First-principles data

| Formula | Space group | Method | Result |
|---|---|---|---|
| Hf2Ta3NbC6 | Pm, #6 | MACE-MPA-0 (machine-learned potential) | min. optical phonon freq. at Γ (imag. as negative) 101.4 cm⁻¹ |
| MgMnZn8O10 | P3m1, #156 | PBE+U | volume 12.6 Å³ per atom |